the reaction Cu(acac)2* + H* → Cu(acac)* + Hacac* on Al-terminated θ-CuAl2(001), Hacac: acetylacetone (enol), acac: acetylacetonate / r2SCAN+rVV10//rev-vdW-DF2 (remark: this method puts whole depositions too far uphill; a bond is so stretched that an adsorbate may be little more than its pieces; the surface itself rearranges) / surface reaction energy ΔE, each adsorbate in its own cell -0.73 eV
Au(111) with 5.2 Cl per nm² on its terrace, etch step *AuCl + *Cl → AuCl2(g) (the Au is an adatom, and takes Cl from the terrace), 1.16 nm² cell / RPBE//r2SCAN+rVV10 (remark: not checked against measurements) / reaction energy to the adsorbed products, before desorption -0.62 eV
the reaction SiBr3CH3* → SiBr3* + CH3* on Si-terminated hexagonal MoSi2(10-11) / rev-vdW-DF2 (remark: not checked against measurements; the surface itself rearranges) / surface reaction energy ΔE, each adsorbate in its own cell -0.40 eV
bare noncrystalline Al$_{2}$O$_{3}$, reaction SiMe3(NMe2) → SiMe3* + NMe2* (SiMe3(NMe2) = (dimethylamino)trimethylsilane), lateral cell area: 1.11 nm² / optB88-vdW//r2SCAN+rVV10 (remark: not checked against measurements; one patch of a glass that a learned potential made) / ΔE$_{rxn}$ (separated reactants → adsorbed products) -2.21 eV
amorphous TiO$_{2}$ surface with an OH density of 4.1 nm⁻², reaction Ru(tmm)(CO)3 → Ru(tmm)(CO)2* + CO (Ru(tmm)(CO)3 = tricarbonyl(trimethylenemethane)ruthenium) at a full inhibitor layer of butanethiol (bound by BuSH + OH* → C4H9S* + H2O; 2.7 per nm²), less one molecule per cell,, lateral cell area: 1.46 nm² / r2SCAN+rVV10 (remark: not checked against measurements; one patch of a glass that a learned potential made) / ΔE$_{rxn}$ (separated reactants → adsorbed products) 0.84 eV / overall reaction energy, separated reactants to separated products 0.97 eV
amorphous HfO$_{2}$ surface with an OH density of 6.7 nm⁻², reaction [C6H6N]* + Hf(MeCp)2Me2 → Me* + [C6H6N]Hf(MeCp)2Me (Hf(MeCp)2Me2 = dimethylbis(methylcyclopentadienyl)hafnium) at a full inhibitor layer of aniline (bound by aniline + OH* → C6H6N* + H2O; 4.2 per nm²), lateral cell area: 1.19 nm² / ωB97M-V//r2SCAN+rVV10 (remark: not checked against measurements; one patch of a glass that a learned potential made) / ΔE$_{rxn}$ (separated reactants → adsorbed products) -0.86 eV / overall reaction energy, separated reactants to separated products 0.49 eV
dissociation of adsorbed SiHCH$_{2}$CHCH$_{2}$ into adsorbed CH$_{2}$CHCH$_{2}$ and SiH on the Si-terminated CoSi$_{2}$(111) surface / rev-vdW-DF2 (remark: not checked against measurements) / surface reaction energy ΔE, each adsorbate in its own cell -0.05 eV
elementary step *SiBrI → *SiBr + *I on the Si/Ti-terminated (131) facet of TiSi$_{2}$ (C54 structure, a < b < c) / r2SCAN+rVV10//rev-vdW-DF2 (remark: not checked against measurements; a bond is so stretched that an adsorbate may be little more than its pieces) / surface reaction energy ΔE, each adsorbate in its own cell 0.56 eV
reaction Mo(NH3)(Cp)* → Mo(NH2)(Cp)* + H* on Mo/N-terminated β-Mo2N(001) / RPBE//rev-vdW-DF2 (remark: this method puts whole depositions too far uphill) / surface reaction energy ΔE, each adsorbate in its own cell -1.17 eV
amorphous SiO2 with 4.1 OH per nm², reaction CF3COOH → O2CCF3* + H* (opening one of the surface's Si-O bonds), 1.45 nm² cell / r2SCAN+rVV10 (remark: not checked against measurements; one patch of a glass that a learned potential made; the slab has a lower form) / annealed-surface reaction energy, separated reactants to adsorbed products -0.63 eV
*CFO → *CO + *F over Rh(211) / r2SCAN+rVV10//rev-vdW-DF2 (remark: not checked against measurements; the slab's lower magnetic state isn't used) / surface reaction energy ΔE, each adsorbate in its own cell -1.25 eV
the reaction Ru(Me-amd)2* → Ru(CH3NC(CH3)NCH2)(Me-amd)* + H* on Ru(10-11), Me-amd: N,N'-dimethylacetamidinate / r2SCAN+rVV10//rev-vdW-DF2 (remark: this method puts whole depositions too far uphill) / surface reaction energy ΔE, each adsorbate in its own cell -0.44 eV
otherwise H-covered diamond(111), reaction CH3* → CH2* + H* (decomposition of an adsorbed fragment; the group's H moves to a surface C atom that is two bonds from its site) at two neighbouring top atoms (C-CH3 and bare C), 0.88 nm² cell / r2SCAN+rVV10 (remark: not checked against measurements) / reaction energy 0.04 eV
the reaction HCHO* → CH2* + O* on Al/Ni-terminated NiAl(110) / rev-vdW-DF2 (remark: not checked against measurements) / surface reaction energy ΔE, each adsorbate in its own cell -0.44 eV
otherwise clean Si(001)-2×1 with one P atom substituted at the nearest equivalent top-layer site that is not bonded to the site, reaction SiH3* → SiH2* + H* (decomposition of an adsorbed fragment; the group's H moves to a surface Si atom that is three or more bonds from its site, and its Si atom bonds to a surface Si atom that is two bonds from its site) at the two atoms of one dimer (Si-SiH3 and Si-H), 2.36 nm² slab cell / HSE06-D3(BJ)//r2SCAN+rVV10 (remark: not checked against measurements; a bare dimer is flat rather than buckled in some state) / energy of reaction -0.54 eV / best-site reaction energy to the product, among the sites sampled -0.83 eV
clean Mo(110), reaction Mo(CO)6 → Mo(CO)5* + CO* at a full inhibitor layer of trimethoxy(propyl)silane (bound by Si(nPr)(OMe)3 → SiC5H13O2* + CH2O* + ½ H2; 2.0 per nm²), less one molecule per cell,, lateral cell area: 1.54 nm² / r2SCAN+rVV10 (remark: not checked against measurements; the inhibitors move aside, over an unknown barrier) / ΔE$_{rxn}$ (separated reactants → adsorbed products) -6.06 eV